Calculated properties

Task: estimate the r2SCAN+rVV10 result for a T-phase (P42/nmc) ZrO₂ (100) film with 8 layers of metal ions and vacuum on both sides (indexed on a 3.6 × 3.6 × 5.2 Å cell, with 4 H2O taken up on each face per 37 Å² cell) (remark: not checked against measurements).
Answer: mean Bader charge of H2O bound to no cations (at the surface) 0.00 e

Task: estimate the r2SCAN+rVV10 result for a free-standing (011) film of 12 cation layers cut from polar orthorhombic (Pca21) HfO2 (polar axis c, with 3 H2O taken up on each face and 1 × (H⁺ taken off on the positive face and H⁺ added on the negative face) per 37 Å² cell) (remark: not checked against measurements).
Answer: mean Bader charge of H2O bound to no cations (at the polarization's negative face) 0.00 e, mean bond length of H2O bound to 1 cation (at the polarization's negative face) 2.24 Å and mean Bader charge of H2O bound to 1 cation (at the polarization's negative face) 0.01 e

Q: What does r2SCAN+rVV10 give for a free-standing (100) film of 8 cation layers cut from tetragonal (P42/nmc) Hf0.5Zr0.5O2 (indexed on a 3.6 × 3.6 × 5.2 Å cell, Hf and Zr in alternate planes, with 3 H2O taken up on each face per 37 Å² cell) (remark: not checked against measurements; it may have no barrier to the lower form; only metastable)?
A: The mean Bader charge of H2O bound to no cations (at the surface) is 0.00 e, the mean bond length of H2O bound to 1 cation (at the surface) is 2.29 Å and the mean Bader charge of H2O bound to 1 cation (at the surface) is 0.01 e.

Q: What does r2SCAN+rVV10 give for a freestanding ZnO thin film with (112̄0) orientation and 10 cation layers derived from the wurtzite structure (P63mc) (with 3 H2O taken up on each face per 29 Å² cell) (remark: not checked against measurements)?
A: The mean Bader charge of H2O bound to no cations (at the surface) is -0.03 e, the mean bond length of H2O bound to 1 cation (at the surface) is 2.00 Å and the mean Bader charge of H2O bound to 1 cation (at the surface) is 0.01 e.

Q: What does r2SCAN+rVV10 give for a free-standing (0001) film of 4 cation layers cut from hexagonal (P-3m1) La2O3 (indexed on a 3.9 × 3.9 × 6.1 Å cell, 2×2 cell, with 7 H2O taken up on each face per 53 Å² cell) (remark: not checked against measurements; the film left that phase as it relaxed, and what it became depends on the search; the phase may yet survive in DFT)?
A: The mean Bader charge of H2O bound to no cations (at the surface) is -0.03 e, the mean bond length of H2O bound to 1 cation (at the surface) is 2.78 Å and the mean Bader charge of H2O bound to 1 cation (at the surface) is -0.05 e.

Task: estimate the r2SCAN+rVV10 result for an unsupported slab model of β-Ga₂O₃(010) built from 10 cation layers of the C2/m crystal (indexed on a 12.2 × 3.0 × 5.8 Å cell, with 10 H2O taken up on each face per 69 Å² cell) (remark: not checked against measurements).
Answer: mean Bader charge of H2O bound to no cations (at the surface) 0.00 e, mean bond length of H2O bound to 1 cation (at the surface) 2.08 Å and mean Bader charge of H2O bound to 1 cation (at the surface) 0.01 e